Computed values

| Crystal | Space group | Theory | Remark | Average Fermi velocity [10⁵ m/s] |
|---|---|---|---|---|
| ordered YTe0.5Se0.5 | R3m, no. 160 | PBEsol | doubtful | 3.034 |